Calculated properties

rhombohedral Fe$_{3}$Pt [R$\bar{3}$m] | r2SCAN | interband ε$_{2}$ at 3 eV: 13 | interband ε$_{2}$ at 5 eV: 6.0
rhombohedral LuMo$_{6}$Se$_{8}$ [R$\bar{3}$] | r2SCAN | interband ε$_{2}$ at 3 eV: 13 | interband ε$_{2}$ at 5 eV: 13
hexagonal BSb$_{3}$Ti$_{5}$ [P6$_{3}$/mcm] | r2SCAN | interband ε$_{2}$ at 0.5 eV: 75 | interband ε$_{2}$ at 0.75 eV: 48 | interband ε$_{2}$ at 1 eV: 36 | interband ε$_{2}$ at 1.25 eV: 29 | interband ε$_{2}$ at 1.5 eV: 22 | interband ε$_{2}$ at 2 eV: 21
monoclinic Ca$_{4}$GaRu [C2/c] | r2SCAN | interband ε$_{2}$ at 3 eV: 7.8 | interband ε$_{2}$ at 5 eV: 3.9
hexagonal CuHf$_{5}$Pb$_{3}$ [P6$_{3}$/mcm] | r2SCAN | interband ε$_{2}$ at 0.5 eV: 79 | interband ε$_{2}$ at 0.75 eV: 32 | interband ε$_{2}$ at 1 eV: 20 | interband ε$_{2}$ at 1.25 eV: 22 | interband ε$_{2}$ at 1.5 eV: 18 | interband ε$_{2}$ at 2 eV: 17
monoclinic Au$_{6}$RhZr$_{2}$ [C2/m] | r2SCAN | interband ε$_{2}$ at 3 eV: 18 | interband ε$_{2}$ at 5 eV: 9.4
tetragonal Al$_{5}$PdSr [P4/mmm] | r2SCAN | interband ε$_{2}$ at 0.5 eV: 27 | interband ε$_{2}$ at 0.75 eV: 27 | interband ε$_{2}$ at 1 eV: 25 | interband ε$_{2}$ at 1.25 eV: 25 | interband ε$_{2}$ at 1.5 eV: 31 | interband ε$_{2}$ at 2 eV: 29
tetragonal Fe$_{2}$MnSi [P4/mmm] | r2SCAN | interband ε$_{2}$ at 3 eV: 14 | interband ε$_{2}$ at 5 eV: 8.3